Computed values

CoPt2Ni3Si6 (space group P4mm)
functional: r²SCAN
electronic DOS in a window of about ±0.4 eV centered on the Fermi energy: 0.238 states/eV per atom

wurtzite carborundum, +2.25% shear strain between [1-100] and [0001]
functional: GGA-PBEsol
average nearest-neighbor distance: 1.879 angstrom
shortest Si–neighbor distance in the first coordination shell: 1.878 angstrom
longest Si–X distance (X = first-shell neighbor): 1.898 angstrom

GeSi5C5Sn (space group Pm)
functional: r²SCAN
electronic DOS in a window of about ±0.4 eV centered on the Fermi energy: 0.099 states/eV per atom

Pd7Pt2Fe2Mn (space group Pmm2)
functional: PET-OMat-S (machine-learned potential)
minimum optical phonon frequency ω_min at the Γ point (imaginary modes negative): 68.75 cm^-1